LDA run on Ga4In4N7As (No. 6), Cd(Ga) center (site 2 of 4), 12.5% Cd finished: near-Fermi-level density of states (DOS, window half-width ≈ 0.4 eV) = 0.044 states/eV per atom
r2SCAN+D3(BJ)-ATM run on Ti4Hf3C2N5 (No. 160), O(N) center (site 2 of 5), 6.67% O finished: near-Fermi-level density of states (DOS, window half-width ≈ 0.4 eV) = 0.314 states/eV per atom
HSE06+D3(BJ) run on Hf3ZrSeTe7 (Cm) finished: near-Fermi-level density of states (DOS, window half-width ≈ 0.4 eV) = 0.133 states/eV per atom
LDA run on AlCuLaSi2 (No. 119), La(Al)[0] center, 25-atom cell finished: near-Fermi-level density of states (DOS, window half-width ≈ 0.4 eV) = 0.389 states/eV per atom
r2SCAN run on NiFe3Ta2 (No. 166) finished: near-Fermi-level density of states (DOS, window half-width ≈ 0.4 eV) = 0.872 states/eV per atom, spin polarization around the Fermi energy = -12.13 %, largest atomic spin magnetic moment = 1.733 μB
TM run on GaRhZr4 (No. 97), O(i)[0] center, 24-atom cell finished: near-Fermi-level density of states (DOS, window half-width ≈ 0.4 eV) = 1.040 states/eV per atom
HSE06+D3(BJ) run on ordered PtS0.25Se1.75 (No. 156), Va(Se)[0] center (site 4 of 7), 36-atom cell finished: near-Fermi-level density of states (DOS, window half-width ≈ 0.4 eV) = 0.153 states/eV per atom
r2SCAN run on Al3Co3WTi (No. 115) finished: near-Fermi-level density of states (DOS, window half-width ≈ 0.4 eV) = 0.564 states/eV per atom, spin polarization around the Fermi energy = -26.68 %, largest atomic spin magnetic moment = 1.827 μB
r2SCAN-L run on WNbTa2Se8 (No. 25), N(Se) center (next to 1 Ta and 2 W), 1 in 16 finished: near-Fermi-level density of states (DOS, window half-width ≈ 0.4 eV) = 0.530 states/eV per atom
HSE06 run on SrPt2GaAl (I-4m2), Au substituting for Pt, 1 in 10 finished: near-Fermi-level density of states (DOS, window half-width ≈ 0.4 eV) = 0.386 states/eV per atom
PBEsol run on Cu4UScSi4 (No. 74) finished: near-Fermi-level density of states (DOS, window half-width ≈ 0.4 eV) = 0.896 states/eV per atom, spin polarization around the Fermi energy = 57.90 %, largest atomic spin magnetic moment = 1.693 μB, energy relative to the composition-weighted average of UCu2Si2 and ScCu2Si2 in their P4/nmm forms = 13.21 meV atom⁻¹
LDA run on Y3PS2 (P-3m1) finished: near-Fermi-level density of states (DOS, window half-width ≈ 0.4 eV) = 0.371 states/eV per atom
HISS run on Mo, Sr(Mo) center, 3.12% Sr finished: near-Fermi-level density of states (DOS, window half-width ≈ 0.4 eV) = 0.407 states/eV per atom
MVS run on β-Nb2C (P-31m), La substituting for Nb, 1 in 18 finished: near-Fermi-level density of states (DOS, window half-width ≈ 0.4 eV) = 0.533 states/eV per atom
SOGGA run on In2Sr8P (No. 2) finished: near-Fermi-level density of states (DOS, window half-width ≈ 0.4 eV) = 0.906 states/eV per atom
HSE06 run on Ca3LaPt8 (Cm), Y substituting for Ca (next to 4 Ca and 12 Pt), 1 in 9 finished: near-Fermi-level density of states (DOS, window half-width ≈ 0.4 eV) = 0.503 states/eV per atom
HSE06+D3(BJ) run on Ti2TaHfSe8 (No. 8), H(i)[0] center, 36-atom cell finished: near-Fermi-level density of states (DOS, window half-width ≈ 0.4 eV) = 0.304 states/eV per atom
HISS run on InAu2Hf2 (No. 136) finished: near-Fermi-level density of states (DOS, window half-width ≈ 0.4 eV) = 0.389 states/eV per atom
PBEsol run on Sr2NiGe (R3m), Si substituting for Ge, 1 in 7 finished: near-Fermi-level density of states (DOS, window half-width ≈ 0.4 eV) = 0.854 states/eV per atom
v2-sregTM run on NiPtGe (No. 129), Ni(Ge)[0] center, 24-atom cell finished: near-Fermi-level density of states (DOS, window half-width ≈ 0.4 eV) = 0.444 states/eV per atom, spin polarization around the Fermi energy = -30.38 %, total spin magnetic moment of the cell = 1.907 μB, largest atomic spin magnetic moment = 0.896 μB
MS0 run on ordered MgHf1.5Zr0.5In (No. 69) finished: near-Fermi-level density of states (DOS, window half-width ≈ 0.4 eV) = 0.788 states/eV per atom
HSEsol run on Fe5Ge3 (P63/mcm), Al substituting for Fe (8-fold site), 1 in 20 finished: near-Fermi-level density of states (DOS, window half-width ≈ 0.4 eV) = 0.328 states/eV per atom, spin polarization around the Fermi energy = -21.71 %, total spin magnetic moment of the cell = 50.73 μB, largest atomic spin magnetic moment = 3.101 μB
r2SCAN run on ZrScMg (No. 129) finished: near-Fermi-level density of states (DOS, window half-width ≈ 0.4 eV) = 0.901 states/eV per atom
LDA run on ordered In0.75Ga0.25P0.5Sb0.5 (No. 160), Ge(Ga) center, 1 in 4 finished: near-Fermi-level density of states (DOS, window half-width ≈ 0.4 eV) = 0.130 states/eV per atom
MS0 run on Cu3LaO4 (No. 223), Ag(Cu) center, 1 in 12 finished: near-Fermi-level density of states (DOS, window half-width ≈ 0.4 eV) = 0.369 states/eV per atom
r2SCAN run on WLiF6 (No. 225), Br(F) center, 1 in 24 finished: near-Fermi-level density of states (DOS, window half-width ≈ 0.4 eV) = 0.953 states/eV per atom
LDA run on Ag2Y3Si4 (No. 12) finished: near-Fermi-level density of states (DOS, window half-width ≈ 0.4 eV) = 0.384 states/eV per atom
r2SCAN run on hcp Al (No. 194), Ga(Al) center, 1 in 48 finished: near-Fermi-level density of states (DOS, window half-width ≈ 0.4 eV) = 0.403 states/eV per atom
EV93 run on IrAl3 (P63/mmc) finished: near-Fermi-level density of states (DOS, window half-width ≈ 0.4 eV) = 0.223 states/eV per atom
PBEsol run on BAl4PSb4 (Cm) finished: near-Fermi-level density of states (DOS, window half-width ≈ 0.4 eV) = 0.049 states/eV per atom
r2SCAN+SOC run on Sc3ZrO (Pm-3m), neutral Zr vacancy, 40-atom cell finished: near-Fermi-level density of states (DOS, window half-width ≈ 0.4 eV) = 1.173 states/eV per atom
SOGGA run on SrZn3Ga9 (P-1), neutral Ga vacancy (next to 8 Ga, 2 Sr and 2 Zn), 26-atom cell finished: near-Fermi-level density of states (DOS, window half-width ≈ 0.4 eV) = 0.360 states/eV per atom